Simulation summary

tetragonal MgZrN2 [I4_1/amd, tetragonal] (gap: HSE06, wavelength: 589, thickness: 500) was studied in an independent-particle absorption spectrum with spin-orbit coupling (r²SCAN, with HSE06's shift), where its calculated height of the onset of absorption above the band gap with spin-orbit coupling equals 1.02 eV, its refractive index at 589 nm with spin-orbit coupling equals 2.94 and its birefringence at 589 nm with spin-orbit coupling equals 0.089.
Within an independent-particle absorption spectrum with spin-orbit coupling (r²SCAN, with HSE06's shift), hexagonal BaGeTeO6 [P-6c2, hexagonal] (gap: HSE06, wavelength: 589, thickness: 500) is found to have a calculated height of the onset of absorption above the band gap with spin-orbit coupling of 0.61 eV, a refractive index at 589 nm with spin-orbit coupling of 1.81 and a birefringence at 589 nm with spin-orbit coupling of 0.024.